Calculated properties

Sn3Ni2RhLa3(10-10) (space group P-62m), 12.8 Å film / HISS (remark: doubtful: it includes the strain energy of another functional's geometry) / specific surface energy: 1.2 J/m^2
Pd7V(100) (space group I4/mmm), 5.8 Å film / DFT (r2SCAN) / specific surface energy: 1.8 J/m^2
TaNi (space group P4/nmm), (001) surface, 5.8 Å film / DFT (r2SCAN) / avg. NN distance r_NN: 2.531 angstrom / slab thickness between the outermost nuclei: 3.803 angstrom / separation of the closest pair of atoms: 2.531 angstrom
TaW2Mo8 (space group C2/m) / DFT (LDA) (remark: doubtful: it includes the strain energy of another functional's geometry) / enthalpy of formation: 0.0 eV atom⁻¹
Al5PtTi (space group P4/mmm) / DFT (r2SCAN) / DOS within ~0.4 eV of E_F: 0.441 states/eV per atom
WOCl4 (space group I4), Ta substituting for W, 1 in 5 / LDA+U (remark: doubtful) / total spin magnetic moment of the cell: 0.009 μ_B / largest atomic spin magnetic moment: 0.001 μ_B
Zn2HgSeTe2 (space group P3m1), neutral Hg-on-Zn antisite (site 4 of 4), 36-atom cell / optPBE-vdW / computed HOMO-LUMO gap: 0.000 eV
Au3Sb2(010) (space group Ibam), 22.7 Å film / hybrid DFT (HSE06) / work function: 4.7 eV
Rh4MgSr (space group F-43m), neutral O at an interstitial site, 24-atom cell, from the pure elements / BLYP (remark: doubtful: it includes the strain energy of another functional's geometry) / defect formation enthalpy ΔH_f: -1.3 eV
Al3AgSc3Ge2 (space group P-62m) / PET-OMat-S (machine-learned potential) (remark: without LO-TO splitting) / highest phonon wavenumber at q = 0 (without LO–TO splitting): 308 cm-1
Co5Ir4 (space group I4/mmm) / DFT-PBEsol / unit-cell edge length a: 7.750 angstrom / c-axis lattice parameter: 3.610 angstrom / D_calc: 16.29 g cm⁻³ / avg. NN distance r_NN: 2.547 angstrom / average distance from Co to its 12 nearest neighbors: 2.569 angstrom
AlN (space group R3m), neutral Al vacancy (site 1 of 5), 70-atom cell, N-rich / MS1 (remark: doubtful: it includes the strain energy of another functional's geometry) / defect formation enthalpy ΔH_f: 5.7 eV